First-principles data

- amorphous Ga-Zn oxide (Ga:Zn = 1:5), O atom (neighbours Ga at 1.83 Å (which has 4 O), Zn at 1.90 Å (4 O), Zn at 2.09 Å (3 O); 2.58 Å from the defect) at an O vacancy with one H 2.1 Å away (charge -1; as H on metal; the missing O was bonded to 1 Ga and 2 Zn; the metals nearest to the vacant site are Ga at 1.4 Å, Zn at 1.7 Å, Zn at 1.7 Å, Zn at 2.9 Å and Ga at 3.2 Å): HSE06 on r2SCAN geometries (remark: such values missed their lab check; a learned potential made the glass; metals trap two of the electrons, and in HSE06 such forms are almost never as stable as charge +1) quadrupole coupling C_Q of ¹⁷O 4.43 MHz, field-gradient asymmetry η 0.76
- amorphous oxide of In and Zn in the atomic ratio 1:1, O atom (bonded to 1 In and 3 Zn; 3.20 Å from the defect) at an O vacancy holding one H (charge -1; as H on metal; the missing O was bonded to 1 In and 2 Zn; nearest metals Zn at 1.7 Å, Zn at 1.9 Å, In at 2.1 Å, Zn at 3.3 Å and Zn at 3.5 Å): LAK on r2SCAN geometries (remark: such values missed their lab check; a learned potential made the glass; it may ionize in a larger cell; metals trap two of the electrons, and in HSE06 such forms are almost never as stable as charge +1; the sign means little, as η is near 1) quadrupole coupling C_Q of ¹⁷O -1.91 MHz
- amorphous oxide of In and Ga in the atomic ratio 2:1, O atom (bonded to 2 In and 2 Ga at 1.97 to 2.19 Å), quenched sample no. 5, free of defects: HSE06 on r2SCAN geometries (remark: such values missed their lab check; a learned potential made the glass) quadrupole coupling C_Q of ¹⁷O 3.16 MHz
- amorphous oxide of In and Ga in the atomic ratio 1:5, O atom (bonded to 1 In and 2 Ga; 3.17 Å from the defect) at an O vacancy (charge +2; the missing O was bonded to 3 Ga; nearest metals Ga at 2.2 Å, Ga at 2.6 Å, Ga at 2.9 Å, Ga at 3.1 Å and Ga at 3.1 Å): LAK on r2SCAN geometries (remark: such values missed their lab check; a learned potential made the glass) quadrupole coupling C_Q of ¹⁷O 5.66 MHz
- amorphous indium gallium zinc oxide with an atomic ratio of In:Ga:Zn = 1:4:1, O atom (bonded to 1 In and 2 Ga; 2.78 Å from the defect) at an O vacancy holding two H (charge +2; as one H on metal and a hydroxyl; the missing O was bonded to 1 In, 1 Ga and 2 Zn; nearest metals Zn at 1.9 Å, Zn at 2.0 Å, Ga at 2.2 Å, In at 2.4 Å and Ga at 3.5 Å): HSE06 on r2SCAN geometries (remark: such values missed their lab check; a learned potential made the glass; the structure isn't a minimum in HSE06) quadrupole coupling C_Q of ¹⁷O 5.93 MHz
- Ga2O3 in the amorphous state, O atom (bonded to 3 Ga; 2.82 Å from the defect) at an O vacancy with one H 2.4 Å away (charge -1; as H on metal; the missing O was bonded to 4 Ga; the metals nearest to the vacant site are Ga at 1.2 Å, Ga at 1.5 Å, Ga at 3.2 Å, Ga at 3.4 Å and Ga at 3.4 Å): HSE06 on r2SCAN geometries (remark: such values missed their lab check; a learned potential made the glass; metals trap two of the electrons) quadrupole coupling C_Q of ¹⁷O 5.89 MHz
- amorphous InGaZnO4, O atom (bonded to 2 In and 2 Ga; to 2 Ga and 1 Zn without the defect; 1.70 Å from the defect) at an O vacancy with one H 4.1 Å away (charge -1; as H on metal; the missing O was bonded to 2 Ga and 1 Zn; the metals nearest to the vacant site are In at 2.0 Å, In at 2.1 Å, In at 2.4 Å, Ga at 2.8 Å and Ga at 3.5 Å): r2SCAN (remark: such values missed their lab check; a learned potential made the glass; it may ionize in a larger cell; metals trap two of the electrons, and in HSE06 such forms are almost never as stable as charge +1) quadrupole coupling C_Q of ¹⁷O 2.00 MHz, field-gradient asymmetry η 0.71
- amorphous oxide of Ga and Zn in the atomic ratio 2:1, O atom (bonded to 2 Ga and 1 Zn; 3.71 Å from the defect) at interstitial H (charge +1; as a hydroxyl; nearest metals Ga at 2.3 Å, Zn at 2.5 Å, Zn at 2.5 Å, Ga at 2.9 Å and Ga at 3.1 Å): LAK on r2SCAN geometries (remark: such values missed their lab check; a learned potential made the glass) quadrupole coupling C_Q of ¹⁷O 4.78 MHz